{"formula": "NiCo2Fe5", "sg": "R3m", "case": "Al incorporated on the Fe sublattice (Al_Fe) (site 2 of 5), 1 in 20", "xc": "r²SCAN+rVV10", "remark": "doubtful: it includes the strain energy of another functional's geometry", "ΔE_sub [eV]": -0.80}
{"formula": "NaFeH3", "sg": "P63/mmc", "case": "Li substituting for Fe, 1 in 6", "xc": "r2SCAN meta-GGA", "remark": "doubtful: the cells may differ in a second way, such as a distortion that only some of them made, so their differences needn't come from the stated change", "ΔE_sub [eV]": -2.40}
{"formula": "2H-CuYO2", "sg": "P63/mmc", "case": "Pb incorporated on the Cu sublattice (Pb_Cu), 1 in 8", "xc": "r2SCAN meta-GGA", "ΔE_sub [eV]": 1.66}
{"formula": "CrHf2B6", "sg": "P-31m", "case": "Zr incorporated on the Hf sublattice (Zr_Hf), 1 in 6", "xc": "r2SCAN meta-GGA", "ΔE_sub [eV]": 0.09}
{"formula": "AgAsS", "sg": "Pnma", "case": "Se substituting for As, 1 in 8", "xc": "DFT (PBEsol)", "remark": "doubtful", "ΔE_sub [eV]": 0.60}
{"formula": "SnCo2Mn", "sg": "Fm-3m", "case": "Pt incorporated on the Sn sublattice (Pt_Sn), 1 in 8", "xc": "DFT-LDA", "remark": "doubtful: it includes the strain energy of another functional's geometry", "ΔE_sub [eV]": 1.13}
{"formula": "Ni4CoFeS8", "sg": "I-4m2", "case": "N incorporated on the S sublattice (N_S) (next to 1 Co and 3 Ni), 1 in 16", "xc": "PET-OMat-S (machine-learned potential)", "ΔE_sub [eV]": 2.33}
{"formula": "SnZnCs2Te4", "sg": "I-42m", "case": "Ga incorporated on the Sn sublattice (Ga_Sn), 1 in 4", "xc": "DFT (PBEsol)", "ΔE_sub [eV]": 0.38}
{"formula": "Mo2CeCSi2", "sg": "P4/mmm", "case": "As incorporated on the Si sublattice (As_Si), 1 in 8", "xc": "BEEF-vdW", "ΔE_sub [eV]": 0.20}
{"formula": "ZnCuAgGeTe4", "sg": "I-4", "case": "Ga incorporated on the Zn sublattice (Ga_Zn), 1 in 5", "xc": "MACE-MPA-0 (machine-learned potential)", "ΔE_sub [eV]": 0.19}
{"formula": "Pd14FeTa", "sg": "P4/mmm", "case": "Pt incorporated on the Pd sublattice (Pt_Pd) (site 4 of 5), 1 in 28", "xc": "PET-OMat-S (machine-learned potential)", "ΔE_sub [eV]": -0.22}
{"formula": "InZnSr6", "sg": "C2/m", "case": "K incorporated on the Sr sublattice (K_Sr) (12-fold site), 1 in 24", "xc": "DFT (PBEsol)", "ΔE_sub [eV]": 0.38}
{"formula": "CuAgSb", "sg": "P4/nmm", "case": "Si incorporated on the Sb sublattice (Si_Sb), 1 in 8", "xc": "r2SCAN meta-GGA", "ΔE_sub [eV]": 0.57}
{"formula": "In2ScNaCl6", "sg": "R3", "case": "Hg incorporated on the In sublattice (Hg_In) (site 2 of 2), 1 in 8", "xc": "DFT-LDA", "ΔE_sub [eV]": 1.67}
{"formula": "AgAlTe2", "sg": "I-42d", "case": "P substituting for Al, 1 in 8", "xc": "MACE-MPA-0 (machine-learned potential)", "ΔE_sub [eV]": 2.50}
{"formula": "cubic niobium-three-tin", "case": "As incorporated on the Nb sublattice (As_Nb), 1 in 24", "xc": "r2SCAN meta-GGA", "ΔE_sub [eV]": 0.11}
{"formula": "CuAu-ordered CuInS2", "sg": "P-4m2", "case": "Bi substituting for Cu, 1 in 8", "xc": "DFT (PBEsol)", "ΔE_sub [eV]": 2.21}
{"formula": "Ga3Ru2Ca", "sg": "Cmcm", "case": "Co incorporated on the Ru sublattice (Co_Ru), 1 in 8", "xc": "HSE06 hybrid DFT", "ΔE_sub [eV]": 0.98}
{"formula": "Nb3B4", "sg": "C2/m", "case": "Al incorporated on the B sublattice (Al_B) (3-fold site), 1 in 20", "xc": "MACE-MPA-0 (machine-learned potential)", "ΔE_sub [eV]": 3.20}
{"formula": "LaYO3 (lanthanum yttriate)", "sg": "P-6m2", "case": "Cl incorporated on the O sublattice (Cl_O), 1 in 18", "xc": "r2SCAN meta-GGA", "ΔE_sub [eV]": 3.08}
{"formula": "Al3MnLa", "sg": "R-3m", "case": "Co incorporated on the Mn sublattice (Co_Mn), 1 in 7", "xc": "PET-OMat-S (machine-learned potential)", "ΔE_sub [eV]": -0.47}
{"formula": "CdSiP2", "sg": "I-42d", "case": "Na substituting for Cd, 1 in 8", "xc": "WC", "remark": "doubtful: it includes the strain energy of another functional's geometry", "ΔE_sub [eV]": 1.10}
{"formula": "SnAuNi2", "sg": "I4/mmm", "case": "Pb incorporated on the Sn sublattice (Pb_Sn), 1 in 8", "xc": "DFT (PBEsol)", "ΔE_sub [eV]": 1.06}
{"formula": "Hf4C2SbTe", "sg": "P-6m2", "case": "B substituting for C, 1 in 8", "xc": "rVV10", "ΔE_sub [eV]": 0.33}